Calculated properties

HSE06//r2SCAN+rVV10 predicts that the removal of one surface atom as GaCl3(g) on OH-terminated a-InGaZnO4 (rearranged) after substitution of Cl for 5.2 OH per nm² (surface area of 1.16 nm² per cell) (remark: not checked against measurements; a rebuilt layer, which a real surface needn't reach; an upper bound; one patch of a glass that a learned potential made) has a ΔE_removal at the most favorable site found, with any ligands drawn from the surface of 4.13 eV. r2SCAN+rVV10 predicts that Hf(NEtMe)4 adsorbed on α-quartz SiO2(0001) with 9.7 geminal silanols per nm² (coverage 0.70 per nm², intact) (remark: at best metastable, as a reacted form is lower in r2SCAN+rVV10) has a surface deformation energy of 0.01 eV, an adsorbate deformation energy of 0.07 eV, an interaction energy between the distorted adsorbate and distorted surface of -0.90 eV and a change in nonlocal dispersion energy on adsorption of -0.65 eV.